Simulation summary

According to r2SCAN+rVV10, strontium tellurite in P2₁/c, No. 14 has a formation energy from the elements of -2.2 eV atom⁻¹.
At the r2SCAN+U+rVV10 level, copper dinitrate in Pmc2₁, No. 26 shows a formation energy from the elements of -0.4 eV atom⁻¹. Experiment gives Cu(NO3)2 (orthorhombic) a formation enthalpy of -302.9 kJ/mol.
According to r2SCAN+rVV10, a (311̄)-oriented surface of IrSiTe in P2₁/c, No. 14 has a surface formation energy of 1.4 J m⁻².
At the r2SCAN level, MoBe12 in I4/mmm shows a magnetic moment of 0.0 μB/atom.
According to r2SCAN, a (001)-oriented surface of CuFe₂Ge₄NiO₂₄Sr₈ in P4mm, No. 99 has a surface formation energy of 1.0 J m⁻².
At the r2SCAN level, Hf2Si in I4/mcm shows a shear modulus G of 109 GPa and a modulus of elasticity of 263 GPa.
At the r2SCAN level, a (100)-oriented surface of CsReTe₃W₂ in P2₁/m, No. 11 shows a H₂ adsorption energy ΔE_ads in the molecular state from r2SCAN of -0.06 eV.
According to r2SCAN, Mn3Fe3Ga2 in Pmmm has a shear modulus G of 64 GPa and a modulus of elasticity of 163 GPa.
At the r2SCAN level, Mo₆NpS₈ in R3̄, No. 148 (remark: the magnetic order is undecided) shows a magnetic moment of 0.0 μB/atom.
According to r2SCAN, AlMgPd₂ in I4/mmm, No. 139 has a bulk modulus of 136 GPa.
At the r2SCAN level, KS₅Sc₃ in Pnma, No. 62 shows a formation energy from the elements of -2.1 eV atom⁻¹.
According to r2SCAN, a (111)-oriented surface of B₂Ir₂La in Fddd, No. 70 has a workfunction of 2.6 eV.